Calculated properties

crystal & space group & functional & energy of formation [eV/atom] \\
\hline
monoclinic CsInSe$_{2}$ & C2/c, No. 15 & r²SCAN+rVV10 & -1.16 \\